First-principles data

compound, case, theory, remark, log10 of the rate constant of desorption of the gaseous product in s⁻¹ (250 °C), log10 of the reaction probability per collision (250 °C)
a-SiO2 with an OH site density of 4.1 sites/nm², "reaction Mo(CO)6 → Mo(CO)5* + CO at a full inhibitor layer of (dimethylamino)trimethylsilane (bound by SiMe3(NMe2) + H* → SiC3H9* + C2H7N; 2.8 per nm²), less one molecule per cell,, 1.45 nm² supercell, gas pressure 10 Pa", transition-state theory on r2SCAN+rVV10, not checked against measurements; one patch of a glass that a learned potential made; the slab has a lower form; with estimated vibrations, 12.6, -12.3